Simulation summary

r2SCAN meta-GGA predicts that interstitial H in Pt4Al3Ge4 (R-3m) has a M_tot(host cell + one H atom) − M_tot(host cell) of 0.00 μB.